{"compound": "PtV3O9", "space_group": "C2/c", "method": "HSE06", "theoretical single-spin-channel band gap [eV]": 2.83}
{"compound": "BaMg3Sn3", "space_group": "P2_1/m", "method": "r2SCAN", "electron occupation of the 5p subshell per barium atom": 6.0, "Ba 5p-band center vs. EF (occupied states) [eV]": -13.94, "electron occupation of the 5s subshell per tin atom": 1.7, "Sn 5s-band center vs. EF (occupied states) [eV]": -7.10, "electron occupation of the 5p subshell per tin atom": 3.8, "Sn 5p-band center vs. EF (occupied states) [eV]": -2.02}
{"compound": "HfTaMo", "space_group": "Amm2", "method": "r2SCAN", "ε′(633 nm)": 0.45, "ε2 at 633 nm": 31}
{"compound": "RbInPaCl6", "space_group": "P-31c", "method": "r2SCAN+rVV10", "me* in the ab plane [m₀]": 17, "electron effective mass along the c axis [m₀]": 14}
{"compound": "Ba2ScPd4Sn3", "space_group": "P-4m2", "method": "r2SCAN", "Vzz at the Ba nucleus [×10²¹ V/m²]": 3.15, "(Vxx − Vyy)/Vzz at the Ba site": 1, "Ba quadrupolar coupling constant CQ (absolute value) [MHz]": 18.0, "highest-frequency Ba NQR line [MHz]": 10.4, "Vzz at the Sc nucleus [×10²¹ V/m²]": 4.07, "(Vxx − Vyy)/Vzz at the Sc site": 0.00}
{"compound": "K2Y4Sn2S11", "space_group": "P4/ncc", "method": "r2SCAN+rVV10", "electron occupation of the 3p subshell per sulfur atom": 4.8, "mean energy of the filled sulfur 3p states measured from the valence band edge [eV]": -1.64}
{"compound": "La3Ga4Ge4", "space_group": "P2/m", "method": "r2SCAN", "theoretical electronic band gap [eV]": 0.00}
{"compound": "YGaI4", "space_group": "C2/m", "method": "r2SCAN+rVV10", "effective hole mass along a direction tilted 14° from the c axis [m₀]": 0.35, "hole mass along the b-axis [m₀]": 0.63, "effective mass of holes at 14° to the bc-plane normal [m₀]": 1.1}
{"compound": "Mg3Cu2Ga9", "space_group": "Immm", "method": "r2SCAN", "V/N [Å^3/atom]": 16.8}
{"compound": "Mn3ZnN", "space_group": "P2_1/m", "method": "r2SCAN", "ΔEf [eV per atom]": -0.33}
{"compound": "Sr5Ta4O15", "space_group": "P-3m1", "method": "GW (G0W0 from r2SCAN)", "theoretical direct gap Eg^dir [eV]": 5.20, "quasiparticle residue at the top of the valence band": 0.77, "renormalisation factor Z at the conduction-band minimum": 0.82, "theoretical fundamental gap including spin–orbit effects [eV]": 5.04, "theoretical minimum vertical band gap in the presence of SOC [eV]": 5.07, "experiment": "band gap 4.75 eV (hexagonal, powder)"}
{"compound": "TlPb2NpCl8", "space_group": "Pmmm", "method": "r2SCAN+rVV10", "absolute value of the spin moment μS at the Np site (SOC included) [Bohr magnetons]": 3.61, "net spin moment with SOC [μB per formula unit]": 3.88}
{"compound": "Ac2CdN2Br2", "space_group": "C2/m", "method": "r2SCAN+rVV10", "N quadrupolar coupling constant CQ (absolute value) [MHz]": 2.34, "highest-frequency N NQR line [MHz]": 1.77, "Vzz at the Br nucleus [×10²¹ V/m²]": 0.60, "(Vxx − Vyy)/Vzz at the Br site": 0.89, "Br quadrupolar coupling constant CQ (absolute value) [MHz]": 4.51, "highest-frequency Br NQR line [MHz]": 2.53}
{"compound": "Al2BiAs", "space_group": "I-42d", "method": "GW (G0W0 from r2SCAN)", "theoretical electronic band gap [eV]": 1.63}
{"compound": "Rb2LiCaI5", "space_group": "Cmc2_1", "method": "r2SCAN+rVV10", "ΔEf [eV per atom]": -1.70}
{"compound": "Sc5Rh4Au", "space_group": "P4/mmm", "method": "r2SCAN", "average QTAIM atomic volume of Sc [Å3]": 10.3, "average QTAIM atomic volume of Rh [Å3]": 23.4, "average QTAIM atomic volume of Au [Å3]": 26.0}
{"compound": "K2CrP2S7", "space_group": "C2/m", "method": "r2SCAN+rVV10 shifted to the HSE06 gap", "589 nm refractive index along an indicatrix axis inclined at 16° to a": 2.14, "refractive index at 589 nm at 36° to the c axis": 2.39, "RI at 589 nm (along b)": 2.42}
{"compound": "La2PdZn4Ga3", "space_group": "P-4m2", "method": "r2SCAN", "La 5d projected DOS at the Fermi level (states/eV per La atom)": 0.77, "La 4f projected DOS at the Fermi level (states/eV per La atom)": 0.089, "Pd 4d projected DOS at the Fermi level (states/eV per Pd atom)": 0.20, "Zn 3d projected DOS at the Fermi level (states/eV per Zn atom)": 0.013, "Ga 4s projected DOS at the Fermi level (states/eV per Ga atom)": 0.029, "Ga 4p projected DOS at the Fermi level (states/eV per Ga atom)": 0.37}
{"compound": "Y8GaP3Te4", "space_group": "R-3m", "method": "r2SCAN+rVV10", "unscreened intraband plasma energy [eV]": 3.05, "lowest unscreened intraband plasma energy over electric-field directions [eV]": 2.49, "energy of the lowest-lying plasmon [eV]": 15.93, "percentage of solar radiation absorbed by an opaque slab [%]": 65, "VLT (10 nm film) [%]": 57, "width of the photon-energy range with hyperbolic dispersion [eV]": 0.00}
{"compound": "BaYMn2O5", "space_group": "P4/nmm", "method": "r2SCAN+U", "bulk/shear modulus ratio": 1.89, "compressional wave velocity [km/s]": 6.27, "transverse sound velocity [km/s]": 3.49, "Debye-averaged speed of sound [km/s]": 3.89, "θ_Debye [K]": 491, "minimum lattice thermal conductivity [W m⁻¹ K⁻¹]": 1.3}
{"compound": "HgGaAlTe2Se2", "space_group": "C2", "method": "r2SCAN+rVV10", "V/N [Å^3/atom]": 28.8}
{"compound": "Li2CeNpS4", "space_group": "P2/m", "method": "r2SCAN shifted to the HSE06 gap", "theoretical energy difference ΔE (absorption onset minus band gap) [eV]": 0.22, "threshold energy for direct absorption of 10 per micrometer [eV]": 2.27, "direct absorption coefficient at 589 nm [per μm]": 2.5, "ideal PCE at 0.5 μm absorber thickness (direct transitions only) [%]": 25.1}
{"compound": "NiGaBO4", "space_group": "Cmcm", "method": "HSE06", "theoretical electronic band gap [eV]": 4.59}
{"compound": "SrGeOS2", "space_group": "P2_12_12_1", "method": "r2SCAN", "Vzz at the Sr nucleus [×10²¹ V/m²]": -5.68, "(Vxx − Vyy)/Vzz at the Sr site": 0.83, "Sr quadrupolar coupling constant CQ (absolute value) [MHz]": 41.9, "highest-frequency Sr NQR line [MHz]": 6.58, "Vzz at the Ge nucleus [×10²¹ V/m²]": -7.03, "(Vxx − Vyy)/Vzz at the Ge site": 0.95}